Task: estimate the PBEsol ΔSCF on r2SCAN+rVV10 geometries result for a surface Zn atom (bonded to 3 O, and to N of the adsorbate; 1.2 Å below the adsorbate-free surface's top heavy atom; one of 2 alike) beside the adsorbed product of the step OH* + NH3 → NH2* + H2O on hydroxylated wurtzite ZnO(0001), with 5.6 bridging OH per nm² (coverage 0.92 per nm²) (remark: the slab has an unscreened polarization field; the slab's own field lowers the top's lines by roughly 0.2 eV against the substrate's; the product may have lower forms).
Answer: Zn 2p3/2 core-level shift with respect to the substrate line 0.10 eV